Calculations on Mo substituting for Zr (next to 6 Au and 4 Pt) in Zr2PtAu3 (space group P4mm) (1 in 8) with mBEEF (remark: doubtful: it includes the strain energy of another functional's geometry) yield a ΔE_sub of 3.4 eV.

Calculations on the (100) face of ordered ZnSn0.5Si0.5As2 (space group I-42m) (11.4 Å thick layer) with r2SCAN yield a computed lowest direct bandgap of 0.713 eV.

Calculations on the (100) face of Cs2MgCl4 (space group I4/mmm) (7.6 Å thick layer) with LDA yield an electron affinity (EA) of 1.4 eV.

Calculations on the (10-10) face of YScPt (space group P-62m) (12.2 Å thick layer) with r²SCAN+SOC yield an average DOS within approximately ±0.2 eV of the Fermi level of 1.044 states/eV per atom.

With optPBE-vdW, we obtain for Ca2Mg6Y (space group P6/mmm) (remark: doubtful: it includes the strain energy of another functional's geometry) a ΔEf of -0.1 eV/atom.

Calculations on Ti3CrCuTe8 (space group R3m) with vdW-DF-C09 yield an average DOS within approximately ±0.4 eV of the Fermi level of 0.498 states/eV per atom, a spin polarization ratio near the Fermi energy of 10.58 % and a highest spin magnetic moment among all atomic sites of 2.976 μ_B.

Calculations on Sr3SeTe2 (space group P-3m1) with HSE06 yield an a-axis length of 4.628 Å, a c of 11.38 Å, a density ρ of 4.697 g/cm3, an average nearest-neighbor distance of 3.256 Å and an average bond length from Te to its 6 closest atoms of 3.320 Å.

With LDA, we obtain for a neutral vacancy on the As sublattice (site 4 of 4) in Ga4Al3As7 (space group C2) (56-atom host supercell) a computed largest Eg near the Fermi energy of 0.565 eV and a computed HOMO-LUMO gap of 0.000 eV.